DFT results

Compound & Space group & System & Functional & Result \\
\hline
Pd1 Pt1 Si2 & Pmn2$_1$, No. 31 & 2 + 2 superlattice & DFT-PBEsol & average nearest-neighbor distance around Pt (CN = 10) 2.663 Å \\
Ge1 Pd1 Pt1 Si1 & Pm, No. 6 & 1 + 1 superlattice & DFT-PBEsol & average nearest-neighbor distance around Pt (CN = 10) 2.695 Å; average nearest-neighbor distance around Pd (CN = 10) 2.693 Å \\
Ge1 Ni4 Pt1 Si2 & Pmm2, No. 25 & 2 + 2 superlattice & DFT-PBE & average nearest-neighbor distance around Pt (CN = 10) 2.609 Å \\
Ni1 Pt2 Si4 Ti1 & Pm, No. 6 & - & DFT-PBE & average nearest-neighbor distance around Pt (CN = 10) 2.670 Å \\